At the hybrid DFT (HSE06) level, SnSb2Se2Te2 (Imm2, no. 44) shows a calculated E_gap of 0.0 eV.
According to hybrid DFT (HSE06), BaSr2Ag4 (Immm, no. 71) has a calculated E_gap of 0.0 eV.